Within r2SCAN, a (100) slab of Fe-Zn-Ga compound Fe4ZnGa (C2/m) (10.5 Å film) is found to have a density of states within about 0.2 eV of the Fermi level of 0.451 states/eV per atom, a spin polarisation near the Fermi level of -21.43 % and a largest spin moment on one atom of 2.979 μB.
Within r2SCAN, Re_Nb in tetragonal YNbO4 (I4_1/a) (1 in 8) is found to have a lattice constant a of 5.196 Å, a lattice constant c of 10.98 Å, a mean distance from the doped site to its 4 nearest neighbours of 1.863 Å and a change in volume per atom of -0.123 %.
Within PET-OMAD-S (machine-learned potential), a (010) slab of HfW2RuO8 (hafnium tungsten ruthenium oxide) (Cmm2) (3.4 Å film) is found to have a surface energy of 0.99 J/m2.
HfGeO4 (P4/nbm) was studied in r2SCAN+D3(BJ)-ATM, where its calculated widest gap near the Fermi level equals 4.622 eV and its calculated gap between filled and empty levels equals 4.622 eV.
Within HSE06, a (100) slab of Sc6CN2 (C2/m) (20.6 Å film) is found to have a work function of 2.49 eV.
TiSnTaSe6 (titanium tin tantalum selenide) (P3m1) was studied in r2SCAN+D3(BJ), where its density of states within about 0.4 eV of the Fermi level equals 0.304 states/eV per atom.
A (11-20) slab of Ti4CP2N (P-3m1) (6.3 Å film) was studied in PET-OMAD-S (machine-learned potential), where its surface energy equals 2.48 J/m2.
A (010) slab of OsSbTe (P2_1/c) (9.8 Å film) was studied in optB88-vdW, where its work function equals 4.62 eV.